Calculated properties

[SevenNet-0 (machine-learned potential)] Ga1 Ni1 Pd1 Ti1(110) surface (F-43m), 8.5 Å film: surface energy = 1.0 J/m²
[r²SCAN+D3(BJ)] gallium orthotantalate (I4_1md), tungsten at the tantalum position, 1 in 8: net spin moment of the cell = 1 μB
[r2SCAN] Al2 In6 N5 P3 (P1), germanium at the aluminum position (next to 1 N), 1 in 4: substitution energy = 2.1 eV
[HSE06] Ag3 F7 Si1 (Cm), gold at the silver position (3-fold site), 1 in 9: theoretical widest gap near the Fermi level = 2.775 eV, theoretical gap between filled and empty levels = 2.775 eV
[HSE06] Nb5 P1 Si2 (Fmmm), neutral phosphorus on the silicon site, 32-atom cell: density of states within about 0.4 eV of the Fermi level = 0.439 states/eV per atom
[HSE06] Sr2Cu2In2Se3S3 (Cm) (remark: doubtful: it includes the strain energy of another functional's geometry): energy of mixing from SrCuInS3 and SrCuInSe3 in the Cmcm structure = 4.698 meV/atom
[HSE06] La4AgGa (P4/mcc), Ba substituting for La, 1 in 16: substitution energy = 0.5 eV
[MGGAC] CdTe (Pnma), (001) surface, 15.3 Å film: theoretical smallest direct gap = 2.216 eV [observed: bulk CdTe (F-43m): band gap = 1.56 eV (0 K)]
[LDA] Ga5 Ge1(010) surface (Cmmm), 17.9 Å film: density of states within about 0.2 eV of the Fermi level = 0.406 states/eV per atom
[MACE-MPA-0 (machine-learned potential)] Ag4 Sc1 Y1 (Cmmm): bulk modulus = 84 GPa
[PET-OMAD-S (machine-learned potential)] As4 Bi1 La6 Sb1 (C2): formation energy = -1.2 eV per atom
[PBEsol] C2 La1 Mn1 Ru1 (I-4m2), neutral ruthenium monovacancy, 25-atom cell: spin polarisation near the Fermi level = -20.04 %, net spin moment of the cell = 4.306 μB, largest spin moment on one atom = 1.836 μB
[PBEsol] Co1 Mn1 Zn2(100) surface (I4/mmm), 7.3 Å film: net magnetic moment = 1.1 μB per atom
[PBEsol] CaRuPd2Ga4 (R-3m), Sr substituting for Ca, 1 in 4: density of states within about 0.4 eV of the Fermi level = 0.403 states/eV per atom
[r2SCAN] As2 Bi1 P3 Y6 (C2): volume = 25 Å³ per atom
[r²SCAN+D3(BJ)-ATM] ZrBrCl (P21/m), sheet, 1 layer (remark: doubtful): mean electron effective mass = 0.61 electron masses
[HSE06] As1 Au2 P1 Sr2 (P-6m2): theoretical band gap = 0.0 eV
[SevenNet-0 (machine-learned potential)] Co6 Sn6 Ti1(10-11) surface (P6/mmm), 8.0 Å film: surface energy = 0.9 J/m²
[HSE06] ordered Cd0.75Zn0.25S (Pm), neutral sulfur monovacancy (site 3 of 8), 32-atom cell: theoretical widest gap near the Fermi level = 1.849 eV, theoretical gap between filled and empty levels = 1.849 eV
[HSE06] Au4 Cu1 Mg2 Sn1(10-10) surface (R-3m), 6.6 Å film: work function = 4.3 eV
[PBEsol] Nb2 Si2 Ta1 (P4/mbm): elastic constant C33 = 315.9 GPa, elastic constant C44 = 142.4 GPa, Poisson's ratio (Hill average) = 0.254, longitudinal speed of sound in a polycrystal = 6.474 km/s, transverse speed of sound in a polycrystal = 3.720 km/s, elastic Debye temperature = 493.0 K
[PBEsol] Ge2 I8 K1 Rb3 (Amm2) (remark: doubtful: it relaxed to a cell whose proportions differ from the given one's by over 8%): mean electron effective mass = 0.13 electron masses
[MS0] 1T-TiS2 (P-3m1), Ru substituting for Ti, 1 in 9 (remark: doubtful: the moment doesn't fit the electron count, so bands are partly filled on this k-mesh): net spin moment of the cell = 1.801 μB, largest spin moment on one atom = 0.990 μB
[rev-vdW-DF2] Ga5 In1 S2 Se3 Te1 (Cm): hole mass (harmonic mean over directions) = 0.232 m_e, energy of mixing from InGa5TeSe5 and InGa5TeS5 in the Cm structure = 0.843 meV/atom
[PET-OMat-S (machine-learned potential)] Fe1 Pd1 Sb4(010) surface (P2_1/c), 12.7 Å film: surface energy = 0.4 J/m²
[r2SCAN] Ag8 In1(100) surface (I4/mmm), 13.0 Å film: mean distance to the nearest neighbour = 2.858 Å, distance between the film's outermost nuclei = 11.46 Å, shortest distance between two atoms = 2.807 Å
[SOGGA11] wurtzite-stannite Cu2HgSiS4, chromium at the silicon position, 1 in 4 (remark: doubtful: it includes the strain energy of another functional's geometry): substitution energy = 0.5 eV
[HSE06] F4 Pd1 Zn1 (I-4), bromine at the fluorine position, 1 in 16: theoretical widest gap near the Fermi level = 3.562 eV, theoretical gap between filled and empty levels = 3.562 eV
[HSE06] beta-Ti3Au, nickel at the titanium position, 1 in 24 (remark: doubtful: it includes the strain energy of another functional's geometry): substitution energy = 0.4 eV
[PBEsol] Al16 Rh7 Ti6 (Fm-3m), manganese at the titanium position, 1 in 6: density of states within about 0.4 eV of the Fermi level = 0.446 states/eV per atom
[PBEsol] Pt7 Rh3(100) surface (C2/m), 6.9 Å film: work function = 4.8 eV
[r²SCAN+SOC] S5 Sc6 Se1 (C2/m) (remark: doubtful: it includes the strain energy of another functional's geometry): formation energy = -2.1 eV per atom